Simulation summary

When P63/mmc V2AlC(0001) on Pbcm CaNb2O4(010) is calculated with r2SCAN+rVV10, the shortest nearest-neighbour distance across the interface is 3.04 Å and the dipole potential step across the interface is 2.54 eV.
We ran r2SCAN+rVV10 on Fm-3m Th(111) on P63/mmc WS2(0001) and found that its shortest nearest-neighbour distance across the interface is 2.88 Å and its dipole potential step across the interface is -0.90 eV.
When cubic HfN(100) deposited on SiO$_2$(110) (I-42d) is calculated with r2SCAN+rVV10, the shortest nearest-neighbour distance across the interface is 2.00 Å and the dipole potential step across the interface is -1.84 eV.
We ran r2SCAN+rVV10 on cubic InTe(110) deposited on monoclinic Cu$_2$GeSe$_3$(010) and found that its shortest nearest-neighbour distance across the interface is 2.62 Å and its dipole potential step across the interface is -0.40 eV.